Computed values

the reaction CCCHCO* → CHCC* + CO* on Ir(100) by RPBE//rev-vdW-DF2 (remark: not checked against measurements) => ΔE_rxn (species adsorbed separately) -0.43 eV
amorphous In₂O₃ (a-In₂O₃), In atom (bonded to 6 O; 3.85 Å from the defect) at an O vacancy holding one H (charge +1; as H on metal; the missing O was bonded to 4 In; nearest metals In at 1.9 Å, In at 2.2 Å, In at 2.2 Å, In at 2.7 Å and In at 3.4 Å) by DFT-r2SCAN (remark: such values missed their lab check, which had only other elements; a learned potential made the glass) => nuclear quadrupole interaction constant C_Q(¹¹⁵In) 180 MHz, η (EFG) 0.72